Simulation summary

hydroxylated (-111) surface of monoclinic HfO2 with 2.3 terminal and 2.3 bridging OH groups per nm², surface O atom (bonded to H and Hf; 0.4 Å above the adsorbate-free surface's top heavy atom) beside intact adsorbed Ti(OMe)4, areal coverage of 0.76 per square nanometer
functional: r2SCAN+rVV10
remark: a bond of the surface opens
bond length d(O-H): 0.96 Å
bond length d(O-Hf): 2.03 Å

hydroxylated anatase TiO2(001), with 4.7 terminal OH per nm², surface O atom (bonded to H and 2 Ti; 1.2 Å below the adsorbate-free surface's top heavy atom) beside intact adsorbed Hf(OMe)4, coverage 0.78 per nm²
functional: r2SCAN+rVV10
remark: the real surface's full reconstruction is left out
bond length d(O-H): 0.97 Å
minimum bond distance r_min(O–Ti): 2.03 Å
maximum bond distance r_max(O–Ti): 2.10 Å